Simulation summary

According to r2SCAN, an O vacancy with extra F near the Ga-terminated GaAs(001)/Al2O3 interface (0.1 Å into the amorphous Al2O3 from interface 1, the upper cation-terminated (001) face of GaAs against Al2O3) (remark: one site in one model; shallow levels aren't counted) has a charge state with the lowest formation energy at every Fermi level in the GaAs gap of 1 e.